V4OF11 (010) surface in #1, terminated by 2 F over V2OF, from the bulk band edges; HSE06; E_vac − E_CBM 5.88 eV
OsSbS (100) surface in #14, terminated by S over Os, from the bulk band edges; HSE06; E_vac − E_CBM 3.46 eV
Cu2ZrF8 (copper zirconium fluoride) in #23, (001)-oriented surface, terminated by Cu over 2 F, from the bulk band edges; HSE06; E_vac − E_CBM 4.33 eV
Ba2Ge2Te5 (100) surface in #33, terminated by Te over Ge and Te, from the bulk band edges; HSE06; E_vac − E_CBM 3.89 eV
MgIn2SnAs4 (magnesium indium tin arsenide) in #121, (101)-oriented surface, terminated by half a layer of Mg over As, from the bulk band edges; r2SCAN+rVV10; E_vac − E_CBM 4.37 eV
K2NiO2 (potassium nickel oxide) in #139, (110)-oriented surface, terminated by K2NiO2 over K2NiO2, from the bulk band edges; r2SCAN+U; E_vac − E_CBM 2.18 eV
ZnSnAsP (101) surface in #24, terminated by half a layer of P over Zn, from the bulk band edges; r2SCAN; E_vac − E_CBM 4.16 eV
MnF5 (manganese fluoride) in #4, (021)-oriented surface, terminated by F over half a layer of F, F, F (out of MnF), half a layer of F, Mn, half a layer of F, F, MnF3 (out of MnF4) and F, from the bulk band edges; r2SCAN+rVV10 (remark: The electron affinity lies outside the usual range, so it may be wrong); E_vac − E_CBM 9.25 eV
Ag2Ga2Se3S (001) surface in #5, terminated by Ag over Se, from the bulk band edges; r2SCAN; E_vac − E_CBM 4.49 eV
BaGe7P12 (11-20) surface in #148, terminated by half a layer of BaGe over P, from the bulk band edges; r2SCAN; E_vac − E_CBM 3.33 eV
stannite-type Cu2FeGeSe4 (001) surface, terminated by half a layer of Cu over 2 Se, from the bulk band edges; r2SCAN; E_vac − E_CBM 4.39 eV
sodium ferrate(IV) in #2, (001)-oriented surface, terminated by Na over O, from the bulk band edges; r2SCAN+U; E_vac − E_CBM 2.52 eV
Ba2AlSbO6 in Fm-3m, (100) surface, ending in AlSbO4 over Ba2O2, from the bulk band edges; r2SCAN; E_vac − E_CBM 4.34 eV
C14H16CuN6S2 in Cmc21, (010) surface, ending in N over 2 H, from the bulk band edges; HSE06; E_vac − E_CBM 3.32 eV
MgZn4S5 (magnesium zinc sulfide) in #156, (11-20)-oriented surface, terminated by MgZn4S5 over MgZn4S5, from the bulk band edges; HSE06; E_vac − E_CBM 3.23 eV
Bi2TiO5 (bismuth titanium oxide) in #62, (001)-oriented surface, terminated by Bi over O and O, from the bulk band edges; r2SCAN; E_vac − E_CBM 2.09 eV
half-Heusler TbNiSb in F-43m, (100) surface, ending in TbSb over Ni, from the bulk band edges; r2SCAN (remark: 4f levels left out); E_vac − E_CBM 3.04 eV
Cu2CdSiTeS3 (110) surface in #8, terminated by half a layer of Cd over Te, from the bulk band edges; r2SCAN; E_vac − E_CBM 3.57 eV
sodium pyrosulfate (001) surface in #2, terminated by O over 2 O, from the bulk band edges; r2SCAN; E_vac − E_CBM 1.78 eV
CsBa2Cr2F11 (cesium barium chromium fluoride) in #139, (001)-oriented surface, terminated by Cr over 4 F, from the bulk band edges; r2SCAN+U; E_vac − E_CBM 2.61 eV
MnAlF5 (manganese aluminum fluoride) in #63, (110)-oriented surface, terminated by 2 F over Al, from the bulk band edges; HSE06; E_vac − E_CBM 1.72 eV
Cu3GaAl2Se6 in C2, (001) surface, ending in CuGaSe2 over CuAlSe2 and CuAlSe2, from the bulk band edges; HSE06; E_vac − E_CBM 3.85 eV
double perovskite Ba2MgMoO6 (100) surface, terminated by MgMoO4 over O, from the bulk band edges; r2SCAN; E_vac − E_CBM 4.10 eV
Y3GaS6 (yttrium gallium sulfide) in #36, (111)-oriented surface, terminated by Y over S, from the bulk band edges; r2SCAN; E_vac − E_CBM 3.43 eV